Simulation summary

| Compound | Case | Theory | Remark | Result |
|---|---|---|---|---|
| c-Si | nitrogen-vacancy complex, charge 0, Cs symmetry, local vibrational mode: the 2nd highest of 2 | RPBE at r2SCAN's lattice | - | harmonic wavenumber (64-site cell, one k-point) 650 cm-1 |
| a-SiO₂ (4.1 OH/nm²) | band of the bend of CH bonded to two C and Hf (the 2nd highest in wavenumber of 6 such; one mode per cell) at the reacting site after the step O-H* + O-Hf(C5H5)(NMe2)2* → (O)2Hf(C5H5)(NMe2)* + HNMe2 (earlier: HfCp(NMe2)3 binds at O-H and loses NMe2 as HNMe2), computational cell 1.5 nm² in area | r2SCAN+rVV10 | such values missed their lab check in r2SCAN+rVV10; one small patch, and a learned potential made the glass; the product may have lower forms | harmonic wavenumber 1282 cm-1; harmonic wavenumber with D in place of H 1006 cm-1 |